mBEEF predicts that LaAs5 (P2_1/m) has a computed HOMO-LUMO energy gap ΔE_HL of 0.152 eV.
HSE06+D3(BJ) gives a sheet of TaPtS2Se2 (Cm) (1 layer) (remark: doubtful: it includes the strain energy of another functional's geometry) a formation energy of -0.52 eV per atom.
AM05 predicts that Zr2Ir3In2 (R-3m) has a density of states within about 0.4 eV of the Fermi energy of 0.351 states/eV per atom.
r2SCAN+SOC gives a BaMg3(110) slab (Fm-3m) (16.5 Å slab) (remark: doubtful: it includes the strain energy of another functional's geometry) a specific surface energy of 0.53 J/m^2.